DFT results

Ni$_2$Si (dinickel silicide) (space group Pnma), structure type Co$_2$Si, lattice parameters b < a < c, [100] tensile test under uniaxial stress conditions
functional: DFT (r2SCAN)
Ni-Si bond length (most elongated bond of this type) under a tensile strain of 0%: 2.691 Å
Ni-Si bond length (most elongated bond of this type) under a tensile strain of 1%: 2.736 Å
Ni-Si bond length (most elongated bond of this type) under a tensile strain of 2.5%: 2.810 Å
Ni-Si bond length (most elongated bond of this type) under a tensile strain of 3.8%: 2.878 Å
Ni-Si bond length (most elongated bond of this type) under a tensile strain of 4.4%: 2.910 Å
Ni-Si bond length (most elongated bond of this type) under a tensile strain of 5%: 2.944 Å